LaCu3Se3 (P-31m) by r2SCAN+SOC => valence-band spin-splitting energy 0.00 meV, valence-band linear Rashba/Dresselhaus spin-splitting coefficient 0.00 eV Å, conduction-band spin splitting 0.00 meV, spin-splitting coefficient α_CB 0.00 eV Å
C12H10Cl2N6S2Zn (C2/c) by r2SCAN+SOC => valence-band spin-splitting energy 0.00 meV, valence-band linear Rashba/Dresselhaus spin-splitting coefficient 0.00 eV Å, conduction-band spin splitting 0.00 meV, spin-splitting coefficient α_CB 0.00 eV Å
NaYSiS4 (P21/m) by r2SCAN+SOC => valence-band spin-splitting energy 0.00 meV, valence-band linear Rashba/Dresselhaus spin-splitting coefficient 0.00 eV Å, conduction-band spin splitting 0.00 meV, spin-splitting coefficient α_CB 0.00 eV Å
K2Ga3 (I4/mmm) by r2SCAN+SOC => valence-band spin-splitting energy 0.00 meV, valence-band linear Rashba/Dresselhaus spin-splitting coefficient 0.00 eV Å, conduction-band spin splitting 0.00 meV, spin-splitting coefficient α_CB 0.00 eV Å
Cs2NaScP2 (Ibam) by r2SCAN+SOC => valence-band spin-splitting energy 0.00 meV, valence-band linear Rashba/Dresselhaus spin-splitting coefficient 0.00 eV Å, conduction-band spin splitting 0.00 meV, spin-splitting coefficient α_CB 0.00 eV Å
Cs3LiCe2Se6 (C2/m) by r2SCAN+SOC => valence-band spin-splitting energy 0.00 meV, valence-band linear Rashba/Dresselhaus spin-splitting coefficient 0.00 eV Å, conduction-band spin splitting 0.00 meV, spin-splitting coefficient α_CB 0.00 eV Å
C22H24O2 (P-1) by r2SCAN+SOC => valence-band spin-splitting energy 0.00 meV, valence-band linear Rashba/Dresselhaus spin-splitting coefficient 0.00 eV Å, conduction-band spin splitting 0.00 meV, spin-splitting coefficient α_CB 0.00 eV Å
K3Na2SnAs3 (Cmce) by r2SCAN+SOC => valence-band spin-splitting energy 0.00 meV, valence-band linear Rashba/Dresselhaus spin-splitting coefficient 0.00 eV Å, conduction-band spin splitting 0.00 meV, spin-splitting coefficient α_CB 0.00 eV Å
InSnO2F (P4mm) by r2SCAN+SOC => valence-band spin-splitting energy 0.00 meV, conduction-band spin splitting 0.00 meV, spin-splitting coefficient α_CB 0.16 eV Å
Ag3PdF7 (Cm) by r2SCAN+SOC => valence-band spin-splitting energy 7 meV, conduction-band spin splitting 0.00 meV, spin-splitting coefficient α_CB 0.06 eV Å
RbCdPO4 (P21/m) by r2SCAN+SOC => valence-band spin-splitting energy 0.00 meV, valence-band linear Rashba/Dresselhaus spin-splitting coefficient 0.00 eV Å, conduction-band spin splitting 0.00 meV, spin-splitting coefficient α_CB 0.00 eV Å
S (sulphur) (C2221) by r2SCAN+SOC => valence-band spin-splitting energy 1 meV, conduction-band spin splitting 5 meV
C8H14MgN4O8 (P21/c) by r2SCAN+SOC => valence-band spin-splitting energy 0.00 meV, valence-band linear Rashba/Dresselhaus spin-splitting coefficient 0.00 eV Å, conduction-band spin splitting 0.00 meV, spin-splitting coefficient α_CB 0.00 eV Å
AgCdScBr6 (P-31c) by r2SCAN+SOC => valence-band spin-splitting energy 0.00 meV, valence-band linear Rashba/Dresselhaus spin-splitting coefficient 0.00 eV Å, conduction-band spin splitting 0.00 meV, spin-splitting coefficient α_CB 0.00 eV Å
C10H21ClCuN3Si (P-1) by r2SCAN+SOC => valence-band spin-splitting energy 0.00 meV, valence-band linear Rashba/Dresselhaus spin-splitting coefficient 0.00 eV Å, conduction-band spin splitting 0.00 meV, spin-splitting coefficient α_CB 0.00 eV Å
K2H2P2O6·2H2O (P21/c) by r2SCAN+SOC => valence-band spin-splitting energy 0.00 meV, valence-band linear Rashba/Dresselhaus spin-splitting coefficient 0.00 eV Å, conduction-band spin splitting 0.00 meV, spin-splitting coefficient α_CB 0.00 eV Å
CsOCN (Ima2) by r2SCAN+SOC => valence-band spin-splitting energy 0.00 meV, conduction-band spin splitting 0.00 meV
MgO (magnesia) (R-3m) by r2SCAN+SOC => valence-band spin-splitting energy 0.00 meV, valence-band linear Rashba/Dresselhaus spin-splitting coefficient 0.00 eV Å, conduction-band spin splitting 0.00 meV, spin-splitting coefficient α_CB 0.00 eV Å
C13H13NOS (Pc) by r2SCAN+SOC => valence-band spin-splitting energy 0.00 meV, conduction-band spin splitting 0.00 meV
BaCu6Ge2S8 (Pbcm) by r2SCAN+SOC => valence-band spin-splitting energy 0.00 meV, valence-band linear Rashba/Dresselhaus spin-splitting coefficient 0.00 eV Å, conduction-band spin splitting 0.00 meV, spin-splitting coefficient α_CB 0.00 eV Å
PbScO(AsO4) (C2/c) by r2SCAN+SOC => valence-band spin-splitting energy 0.00 meV, valence-band linear Rashba/Dresselhaus spin-splitting coefficient 0.00 eV Å, conduction-band spin splitting 0.00 meV, spin-splitting coefficient α_CB 0.00 eV Å
ZnF6 (P-1) by r2SCAN+SOC => valence-band spin-splitting energy 0.00 meV, valence-band linear Rashba/Dresselhaus spin-splitting coefficient 0.00 eV Å, conduction-band spin splitting 0.00 meV, spin-splitting coefficient α_CB 0.00 eV Å
Tl2NpTa3O12 (R-3m) by r2SCAN+SOC => valence-band spin-splitting energy 0.00 meV, valence-band linear Rashba/Dresselhaus spin-splitting coefficient 0.00 eV Å, conduction-band spin splitting 0.00 meV, spin-splitting coefficient α_CB 0.00 eV Å
C10H8O6Pb (C2/c) by r2SCAN+SOC => valence-band spin-splitting energy 0.00 meV, valence-band linear Rashba/Dresselhaus spin-splitting coefficient 0.00 eV Å, conduction-band spin splitting 0.00 meV, spin-splitting coefficient α_CB 0.00 eV Å
LiTlGeF6 (P312) by r2SCAN+SOC => valence-band spin-splitting energy 1 meV, conduction-band spin splitting 36 meV, spin-splitting coefficient α_CB 0.27 eV Å
Li2PoO3 (Cmme) by r2SCAN+SOC => valence-band spin-splitting energy 0.00 meV, valence-band linear Rashba/Dresselhaus spin-splitting coefficient 0.00 eV Å, conduction-band spin splitting 0.00 meV, spin-splitting coefficient α_CB 0.00 eV Å
Rb5AuPoO2 (P4/mmm) by r2SCAN+SOC => valence-band spin-splitting energy 0.00 meV, valence-band linear Rashba/Dresselhaus spin-splitting coefficient 0.00 eV Å, conduction-band spin splitting 0.00 meV, spin-splitting coefficient α_CB 0.00 eV Å
Ba2PdF6 (Cmce) by r2SCAN+SOC => valence-band spin-splitting energy 0.00 meV, valence-band linear Rashba/Dresselhaus spin-splitting coefficient 0.00 eV Å, conduction-band spin splitting 0.00 meV, spin-splitting coefficient α_CB 0.00 eV Å
pyrite-type ZnSe2 (Pa-3) by r2SCAN+SOC => valence-band spin-splitting energy 0.00 meV, valence-band linear Rashba/Dresselhaus spin-splitting coefficient 0.00 eV Å, conduction-band spin splitting 0.00 meV, spin-splitting coefficient α_CB 0.00 eV Å
CsCuS4 (P212121) by r2SCAN+SOC => valence-band spin-splitting energy 7 meV, conduction-band spin splitting 4 meV
Ba2ZnGe2OS6 (P-421m) by r2SCAN+SOC => valence-band spin-splitting energy 0.00 meV, conduction-band spin splitting 0.00 meV
C10H10N2O3 (P-1) by r2SCAN+SOC => valence-band spin-splitting energy 0.00 meV, valence-band linear Rashba/Dresselhaus spin-splitting coefficient 0.00 eV Å, conduction-band spin splitting 0.00 meV, spin-splitting coefficient α_CB 0.00 eV Å